Within MEAM (force field), Ni3Co3FeMn [P-4m2] (ε_biax = -3% in the (001) plane) is found to have a volume of 11.0 Å³ per atom.